Calculated properties

compound  symmetry  theory  density [g/cm³]  mean distance to the nearest neighbour [Å]  lattice constant a [Å]  lattice constant b [Å]  lattice constant c [Å]  β of the conventional cell [°]
GaAl$_{3}$N$_{3}$As  Pm, No. 6  DFT-r2SCAN  4.196  1.975  5.795  3.307  5.860  109.4